Calculated properties

Formula, Symmetry, Case, Method, Remark, Result
a-In–Ga–Zn–O with cation ratio In:Ga:Zn = 3:2:1, -, "O atom (bonded to 2 In, 1 Ga and 1 Zn at 1.91 to 2.24 Å), defect-free, quenched sample 4", LAK on r²SCAN geometries, such values missed their lab check; a learned potential made the glass, ¹⁷O C_Q 3.10 MHz
hydroxylated (101) face of α-cristobalite SiO2 with 4.9 OH nm⁻² present as single silanols, -, "band of the torsion of OH bonded to Si (one mode per cell) at the reacting site before the step Hf-O-H* + SiCl4 → Hf-O-SiCl3* + HCl (earlier: HfCl4 binds at O-H and loses Cl as HCl, then H2O replaces the grafted group's Cl with OH, releasing HCl (three times)), 1.6 nm² cell", GGA-PBEsol, "not checked against measurements; rough, from few k-points", "integrated IR absorption intensity per cell, summed over both in-plane polarisations 77 km/mol"
"thermal ALD of NiSi on Ni/Si-terminated NiSi(010) (axes b < a < c) from Ni(CH2CHCH2)Cp, then SiH4, then H2", -, "doses: 10 Pa for 2 s then 100 Pa for 10 s then 100 Pa for 10 s, with 5 s purges", a mean-field microkinetic model on r²SCAN+rVV10//rev-vdW-DF2 (worse than guessing on published processes), "this model missed its lab check; growth from the precursor alone may be false; the precursor already loosens a ligand as it lands; the model has no sink for the precursor's carbon, so any that stays limits growth; saturation is unsure, as dense layers rebuild the surface; self-limited growth, off the film's composition, with solid SiC favoured; not yet steady", net Ni deposition per ALD cycle at 300 °C 0.23 atoms/nm²; net Si deposition per ALD cycle at 300 °C 0.45 atoms/nm²
sapphire (Al2O3), -, "Zn–Ca defect pair (Zn_Al–Ca_Al), in its lowest form at each charge", DD-r²SCAN, the supercell may bias an open shell's anisotropy; not checked against measurements, "slope of defect formation energy vs. (001) biaxial tensile strain, charge state -1, Fermi level at VBM -616 meV/%; strain derivative of the defect formation energy for uniaxial stress along [100] (tensile strain positive), charge state -1, E_F at the VBM, minimum over defect orientations -273 meV/%; max. dE_f/dε over orientations (uniaxial stress ∥ [100], tensile ε > 0, q = -1, E_F = E_VBM) -179 meV/%"
wurtzite AlN, P63mc, "Sc on Al's site next to a vacancy of Al, net spin 3 μB at charge 0 and 2 μB at charge -1", r²SCAN, the spin is unsure; such energies were too low in their lab check, "vertical optical emission energy, conduction band to defect, charge 0 before capture 3.04 eV; vertical optical ionization energy, electron to the conduction band, initial charge state -1 4.13 eV; E_em for hole capture at q = -1 (vertical, if radiative) 0.78 eV; optical ionization energy (vertical) for hole detrapping from charge 0 1.86 eV"
the reaction HCOOH* → CHOH* + O* on Ru(10-15) precovered with 1.8 (EtCp) per nm², -, 1.69 nm² cell, harmonic transition-state theory on r²SCAN+rVV10//rev-vdW-DF2, the same calculation in rev-vdW-DF2 missed its lab check on clean surfaces' barriers, "log10 of the reverse rate coefficient in s⁻¹ per surface site at 300 °C, for unit coverages of the reacting species -2.8"
In-Ga-O in the amorphous phase (In:Ga at. ratio 1:1), -, "O atom (neighbours Ga at 1.85 Å (which has 5 O), In at 2.19 Å (3 O), In at 2.27 Å (5 O), In at 2.33 Å (6 O); 2.75 Å from the defect) at an O vacancy holding one H (charge +1; as H on metal; the missing O was bonded to 3 In and 1 Ga; nearest metals In at 2.5 Å, In at 2.5 Å, In at 2.7 Å, Ga at 2.7 Å and In at 3.0 Å)", r²SCAN, "not checked against measurements; a learned potential made the glass; includes a lasting rearrangement of the glass; without the cell's charged background, about 0.2 eV higher per unit of positive charge; with the core hole its sign may differ", "initial-state O 1s binding energy relative to the average for oxygen in the defect-free film 0.46 eV; initial-state contribution to the O 1s binding energy shift, referenced to the same atom with no defect present 0.79 eV"
gaseous Ru(PhEt)(dmbd), -, "name: (2,3-dimethylbutadiene)(ethylbenzene)ruthenium", binary-encounter-Bethe (BEB) theory on G0W0 levels//ωB97X-D3(BJ), not checked against measurements, total EI cross section (8 eV) 0.654 Å²; total EI cross section (10 eV) 2.56 Å²; total EI cross section (12 eV) 4.97 Å²; total EI cross section (15 eV) 10.1 Å²; total EI cross section (20 eV) 19.9 Å²; total EI cross section (30 eV) 33.6 Å²
zircon (ZrSiO4), -, "vacancy–P defect pair (Va_Zr–P_Si), charge -3", r²SCAN, such values missed their lab check, O 1s binding-energy shift from the defect-free crystal in the initial-state approximation (average of 2 atoms 4.6 Å from the defect center) -0.54 eV
a free-standing (101) film of 12 cation layers cut from polar orthorhombic (Pca21) ZrO2, -, "polar axis c, 1×2 cell, with 1 × (O²⁻ added on the positive face and O²⁻ taken off on the negative face) per 74 Å² cell", LDA on r²SCAN+rVV10 geometries, "not checked against measurements; rough, as the bare film leaves this phase", "E(film with charges on its faces) − E(bare film), per charge pair 1.224 eV"
Al3Sc, Pm-3m, "L12 structure, under a constant hydrostatic pressure of 4 GPa, in tension along [111], other stresses relaxed, stress and strain counted from the hydrostatic state", r²SCAN, -, lateral strain normal to both the tensile axis and [1-10] at 15% elongation -1.5 %
ordered Hf0.5Zr0.5O2, Pc, "Au substitutional on Hf (Au_Hf), polar orthorhombic phase, Hf and Zr in alternate (001) planes, charge -2, spin 1/2, about C1 symmetry, nucleus: Hf with 7 O at 2.05 to 2.26 Å, 3.68 Å from the atom with the most spin", DD-PBE0 on HSE06 geometries, hardly checked against measurements for such a metal; the isotropic part lacks core polarization, isotropic hyperfine coupling constant of ¹⁷⁷Hf 1.88 MHz; ¹⁷⁷Hf anisotropic hyperfine parameter b (A∥ = a + 2b) 0.55 MHz
shorted MIM structure with TiN(001) plates and a (001)-oriented P4mm KNbO3 insulator, -, "16 cation planes thick, ending in NbO2 below and KO above, rock-salt TiN strained to fit the film, started as one domain, polarized away from the top interface", TASK on r²SCAN+rVV10 geometries, "not checked against measurements; the electrode is strained by up to 6.0%; sensitive to the k-mesh; carriers spilled into the film in r2SCAN+rVV10, so barriers and fields reflect a pinned band edge, not the interface", internal electric field along the film normal (positive along the polarization) 0.3 MV/cm
reaction AlCpI2* → AlI2* + (Cp)* on Al/Rh-terminated RhAl(110), -, -, harmonic transition-state theory on rev-vdW-DF2, "this method missed its lab check on barriers; a pose with a barely broken bond is lower; the barrier may be far too high, as the path may not begin at the reactant's lowest pose; only an estimate, as no saddle converged", "log10 of the reverse rate coefficient in s⁻¹ per surface site at 300 °C, for unit coverages of the reacting species 9.3"
"H-saturated Si(100)-2×1 (two H per dimer, one on each Si)", -, "band of the N-C stretch of CH2 bonded to C and N (mixed with the rock of CH3 bonded to C; the higher in wavenumber of 2 such; one mode per cell) at the reacting site after the step Si-H* + Hf(NEt2)4 → Si-Hf(NEt2)3* + HNEt2, 1.2 nm² cell", rev-vdW-DF2, the product may have lower forms, ω_harm 1182 cm-1
CH3CH(CH2)CH3 adsorbed on the N-precovered Al-terminated θ-CuAl2(001) surface (8.2 N atoms/nm²), -, 1.46 nm² cell, rev-vdW-DF2, "this method missed its lab check on clean surfaces; the surface itself rearranges; the layer rearranges into a higher form than its reference, and a lower one may exist; the layer has a lower arrangement that the search missed; the search may have missed a lower arrangement of the layer; may include a further rebuilding of the surface", formation energy relative to CH4(g) and H2(g) 1.89 eV; change in E_ads with respect to the pristine surface (positive = less strongly bound) -0.08 eV